Calculated properties

Compound; Space group; Case; Functional; a [angstrom]; b lattice parameter [angstrom]; c-axis length [angstrom]; d_avg (doped site to nearest atom) [angstrom]; Volume change per atom [%]
BaN3Cl; P21/m; P substituting for N (3-fold site), 1 in 18; HSE; 4.630; 5.631; 7.959; 1.574; 3.623